Calculated properties

Q: What does BEEF-vdW on rescaled rev-vdW-DF2 geometries give for Si-terminated C54-TiSi₂(111) with subsurface interstitial O (axes a < b < c, 1.5 O atoms/nm², most stable site up to 2.15 Å deep) (remark: the same calculation in rev-vdW-DF2 missed its lab check on pure metals; the clean surface is partly reconstructed)?
A: The ΔE_abs of O vs. gas-phase H₂O − H₂ (negative = exothermic) is 0.90 eV and the energy relative to the O adatom is 1.97 eV.

Q: What does BEEF-vdW on rescaled rev-vdW-DF2 geometries give for subsurface interstitial S under the Rh(111) surface (1.8 S atoms/nm², most stable site up to 2.15 Å deep) (remark: the same calculation in rev-vdW-DF2 missed its lab check on pure metals; a host atom moved far off its site)?
A: The ΔE_abs of S vs. gas-phase H₂S − H₂ (negative = exothermic) is 0.09 eV and the energy relative to the S adatom is 2.23 eV.

Task: estimate the r2SCAN+rVV10 on rescaled rev-vdW-DF2 geometries result for atomic carbon occupying a subsurface interstice of aluminum/nickel-terminated NiAl(110) (1.4 C/nm², most stable site at depth ≤ 2.15 Å) (remark: the same calculation in rev-vdW-DF2 missed its lab check on pure metals).
Answer: absorption energy (C referenced to gas-phase CH₄ − 2 H₂, negative = exothermic) 3.22 eV and energy relative to the C adatom 1.03 eV